First-principles data

Compound  Space group  Theory  Energy of mixing from InPS3 and KPS3 in the Immm structure [meV/atom]
KInP$_{2}$S$_{6}$  Imm2, #44  vdW-DF3-opt1  -1.626